Simulation summary

## Ba3Re2O9 (space group R-3m)
DFT (PBE) results
density: 7.71 g/cm³
energy above competing phases: -7 meV/atom
cohesive energy: 5.82 eV/atom
states at Fermi level: 0.40 per eV per atom

## TiMnFe (space group Cmcm)
DFT (PBE) results
net moment: 0.00 μB per atom

## MgAl2SiN4 (space group Pc)
hybrid DFT (HSE06) results
calculated band gap: 5.42 eV

## Gd2MgSn2 (space group P4/mbm)
DFT (r2SCAN) results
energy of formation: -0.70 eV per atom